We ran rev-vdW-DF2 on Li(NH₃)I (Cmc2₁) and found that its density is 2.60 g/cm³ and its energy above competing phases is -57 meV/atom.

We ran r2SCAN+rVV10 on LaFe2Ge2 (I4/mmm) and found that its density is 7.26 g/cm³, its energy above competing phases is 40 meV/atom, its cohesive energy is 4.89 eV/atom and its states at Fermi level is 0.53 per eV per atom.